Calculated properties

We ran PBE0-D3(BJ) on the gas-phase reaction TaHF4 → TaF4 + H and found that its Ta-H bond distance to the departing ligand in the reactant complex is 1.739 Å, its Σ(Wiberg-Mayer bond orders) to the leaving ligand is 0.87, its relaxed force constant of the breaking bond is 226 N/m, its Q_Bader(L), L = leaving ligand, reactant geometry is -0.38 e and its electronic dissociation energy with fragments kept at their geometries in the reactant is 319 kJ mol⁻¹.